Calculated properties

HSE06 gives TaPd2Al [P4/mmm] (+1% biaxial strain in the (001) plane) a softest optical mode frequency at q = 0 (negative if unstable) of 116.1 cm-1.